Simulation summary

According to hybrid DFT (HSE06), zircon-type yttrium arsenate (space group I4₁/amd) has a magnetic moment of 0.00 μB/atom. According to r2SCAN+rVV10, LaMgSi₂ (space group I4₁/amd) has a magnetic moment of 0.00 μB/atom.